CCSD(T)//ωB97X-D3(BJ) run on gas-phase dissociative ionization e⁻ + In(NMe2)2 → In(NMe2) + NMe2⁺ + 2 e⁻ (remark: not checked against measurements; a ground state's spin is unsure; the ion is taken intact, though it has a lower isomer) finished: E_th (thermochemical, 0 K) = 9.59 eV
r2SCAN-D4//ωB97X-D3(BJ) run on gas-phase dissociative ionization e⁻ + SnF4(PMe3) → SnF4 + PMe3⁺ + 2 e⁻ (remark: not checked against measurements) finished: E_th (thermochemical, 0 K) = 9.03 eV
r2SCAN-D4//ωB97X-D3(BJ) run on the gas-phase dissociative electron attachment e⁻ + HfClBr3 → HfClBr2 + Br⁻ (remark: not checked against measurements) finished: E_th (thermochemical, 0 K) = 1.24 eV
r2SCAN-D4//ωB97X-D3(BJ) run on gas-phase CO⁺ formation via e⁻ + PtCl2(CO) → PtCl2 + CO⁺ + 2e⁻ (remark: not checked against measurements) finished: E_th (thermochemical, 0 K) = 15.60 eV
ωB97M-V//ωB97X-D3(BJ) run on gas-phase DEA channel CoI(CO) + e⁻ → CoI⁻ + CO (remark: not checked against measurements; a ground state's spin is unsure) finished: E_th (thermochemical, 0 K) = 0.10 eV
B2GP-PLYP-D3(BJ)//ωB97X-D3(BJ) run on gas-phase CO⁺ formation via e⁻ + Cr(CO)6 → Cr(CO)5 + CO⁺ + 2e⁻ (remark: this method's mean absolute error is over its lab check's limit) finished: E_th (thermochemical, 0 K) = 16.08 eV
ωB97M-V//ωB97X-D3(BJ) run on gas-phase electron-impact dissociative ionization SiF2Br2 + e⁻ → Br⁺ + SiF2Br + 2e⁻ (remark: not checked against measurements) finished: E_th (thermochemical, 0 K) = 15.79 eV
B2GP-PLYP-D3(BJ)//ωB97X-D3(BJ) run on the gas-phase dissociative electron attachment e⁻ + GeH2FCl → GeH2F + Cl⁻ (remark: not checked against measurements) finished: E_th (thermochemical, 0 K) = 0.66 eV